PBEsol run on RbScCr₂O₈ (C2/m), neutral Liᵢ center, 36 atoms/cell (remark: doubtful: the moment doesn't fit the electron count, so bands are partly filled on this k-mesh) finished: net spin magnetisation per cell = 0.813 μB, maximum local spin moment = 0.365 μB
LDA run on CsCrTe₂ (R3m), neutral V_{Cr} center, 28 atoms/cell (remark: doubtful: the moment doesn't fit the electron count, so bands are partly filled on this k-mesh) finished: net spin magnetisation per cell = 15.4 μB, maximum local spin moment = 3.255 μB
MS0 run on melilite-type K₂CoV₂O₇, N_{O} center (next to 2 V), 1 out of 14 finished: net spin magnetisation per cell = 4.999 μB, maximum local spin moment = 2.278 μB
LDA run on Bi₃InSe₆ (P2₁/m), Cd_{Bi} center (site 1 of 3), 16.7% Cd substitution (remark: doubtful) finished: net spin magnetisation per cell = 0.228 μB, maximum local spin moment = 0.071 μB
r2SCAN run on chalcopyrite CuAlS2 (I-42d), Se substituting for Al, 1 in 8 (remark: doubtful) finished: net spin magnetisation per cell = 0.996 μB
r2SCAN run on PtS (P4₂/mmc), Mo_{Pt} center, 5% Mo substitution (remark: doubtful: the cells may differ in a second way, such as a distortion that only some of them made, so their differences needn't come from the stated change) finished: net spin magnetisation per cell = 0.007 μB, maximum local spin moment = 0.010 μB
r2SCAN run on Ca₂Al₂O₅ (Ima2), Ru_{Al} center (4-fold site), 1 out of 8 finished: net spin magnetisation per cell = 3 μB
PBEsol run on MgS (Pmmn), Bi substituting for Mg (site 2 of 2), 1 in 24 finished: net spin magnetisation per cell = 1 μB